Formula  Symmetry  Case  measured  Theory  Remark  Result
Mg2Be2SSe3  P3m1, no. 156  -  -  PET-OMAD-S (machine-learned potential)  -  volume per atom 20 Å^3/atom
CdZn7Se2Te6  Pmm2, no. 25  +0.8% biaxial strain in the (010) plane  -  hybrid DFT (HSE06)  -  calculated direct band gap 1.858 eV
AlTe (aluminum telluride)  Fm-3m, no. 225  +0.75% uniaxial strain along [001]  -  PET-OMAD-S (machine-learned potential)  -  energy relative to the unstrained structure 0.432 meV atom⁻¹; uniaxial stress (+ tensile, − compressive) 0.706 GPa
Sr2Cd2SiGe  P4mm, no. 99  -  -  DFT (r2SCAN)  -  E_f -0.5 eV per atom
YAu2Si2  I4/mmm  -  -  hybrid DFT (HSE06)  -  E_f -0.6 eV per atom
Ba2LuAgO4 (barium lutetium silver oxide)  P4/mmm, no. 123  -  -  hybrid DFT (HSE06)  -  E_f -2.5 eV per atom
MoS3 (molybdenum sulfide)  Imma, no. 74  -  -  DFT (PBEsol)  -  volume per atom 19 Å^3/atom
Sc2TiC2  C2/c  -  -  MACE-MPA-0 (machine-learned potential)  -  bulk modulus 119 GPa
SrB2C2  P4/mbm, no. 127  -  -  DFT (PBEsol)  -  bulk modulus 134 GPa
Pb5Se3Te2  Immm, no. 71  at 1 GPa  -  r²SCAN+rVV10  -  volume per atom 30 Å^3/atom
NaAgHgGeSSe3  P1, no. 1  +2% biaxial strain in the (010) plane  -  hybrid DFT (HSE06)  -  maximum first-shell bond length around sulfur 2.701 Å; out-of-plane strain ε⊥ for the (010) orientation -2.560 %
CoCu5  P4/mmm  +2.25% uniaxial strain along [001], other dimensions held  -  DFT (r2SCAN)  without LO-TO splitting  highest optical phonon frequency at Γ 246 cm^-1
HSbS2  C2/m, no. 12  +0.8% biaxial strain in the (010) plane  -  BEEF-vdW  -  lowest optical phonon frequency at Γ (imaginary shown as negative) -46.39 cm^-1
Mg2SeS  P-4m2, no. 115  1 + 1 superlattice  -  LAK  -  volume per atom 25 Å^3/atom
SrYScTe4 (strontium yttrium scandium telluride)  P2/m, no. 10  +0.8% biaxial strain in the (001) plane  -  DFT (PBEsol)  without LO-TO splitting  highest optical phonon frequency at Γ 219 cm^-1
V2Al3  C2/m  -  -  PET-OMAD-S (machine-learned potential)  -  lowest optical phonon frequency at Γ (imaginary shown as negative) 204.9 cm^-1
AgCdAlS3  Cm  -  -  DFT (PBEsol)  -  Debye temperature (elastic) 251.4 K
KHg2BSe2S2  Pmn21, no. 31  -  -  hybrid DFT (HSE06)  doubtful  calculated band gap 0.6 eV
MgHgZn2Se4  P3m1  on the lattice of MgHgZn2S4  -  ωB97X  -  calculated direct band gap 6.208 eV
Hg7S2Se3Te2  R3m, no. 160  -  -  DFT (r2SCAN)  -  lowest optical phonon frequency at Γ (imaginary shown as negative) 12.04 cm^-1
stannite Cu2HgGeS4  I-42m  -  Cu2HgGeS4 (high-temperature orthorhombic, Pmn21): band gap 1.6 eV  hybrid DFT (HSE06)  -  calculated direct band gap 1.185 eV
BiSb3P4S4  P1, no. 1  -  -  rVV10  doubtful: the reference from which the result counts may be unsound  ΔE_mix vs. P1 SbPS and P1 BiPS 2.294 meV atom⁻¹
MnSiO3  R-3, no. 148  -  -  MACE-MPA-0 (machine-learned potential)  -  lowest optical phonon frequency at Γ (imaginary shown as negative) 165.9 cm^-1
La-Pd-Ga compound La2PdGa  P4/mmm, no. 123  -  -  WC  -  E_f -0.6 eV per atom
In3GaSe2S2  R3m, no. 160  -  -  HSE06+D3(BJ)  -  lowest optical phonon frequency at Γ (imaginary shown as negative) 23.59 cm^-1
Pt-Rh-Cu-Al compound PtRh3Cu2Al6  I4mm, no. 107  -  -  DFT (r2SCAN)  -  volume per atom 13 Å^3/atom
TlLaSTe  R3m, no. 160  -  -  PET-MAD-S 1.6 (machine-learned potential)  without LO-TO splitting  highest optical phonon frequency at Γ 181 cm^-1
CuGaSTe  I212121, no. 24  -  -  hybrid DFT (HSE06)  -  calculated band gap 1.4 eV
beta-GaS  -  -  highest zone-centre phonon 360.7 cm⁻¹ (β, 293 K, A1g, Raman-active modes, Raman scattering)  SevenNet-0+D3(BJ) (machine-learned potential)  without LO-TO splitting  highest optical phonon frequency at Γ 332 cm^-1
Mg-Sc-Sn compound Mg2ScSn  P4/mmm, no. 123  -  -  DFT (PBEsol)  without LO-TO splitting  highest optical phonon frequency at Γ 270 cm^-1
ZrAgAl2  P4/mmm  -  -  DFT (PBEsol)  -  C13 83.38 GPa; C33 169.3 GPa; C44 79.85 GPa; directionally averaged bare plasma frequency 4.693 eV; basal-plane Drude plasma energy ħω_p 4.290 eV; c-axis Drude plasma frequency 5.409 eV
SrRu2O6 (strontium ruthenium oxide)  P-31m, no. 162  +1.5% shear strain between [1-100] and [0001]  -  DFT (PBEsol)  -  lowest optical phonon frequency at Γ (imaginary shown as negative) 103.2 cm^-1